CrWN2 (space group Cm) by PBEsol → shortest distance from N to its first shell of neighbours 2.080 Å, longest distance from N to its first shell of neighbours 2.129 Å
Sc3AlN4 (space group P2/m) by r2SCAN → shortest distance from N to its first shell of neighbours 2.112 Å, longest distance from N to its first shell of neighbours 2.266 Å
Hf4N3 (space group C2/m) by r2SCAN → shortest distance from N to its first shell of neighbours 2.205 Å, longest distance from N to its first shell of neighbours 2.271 Å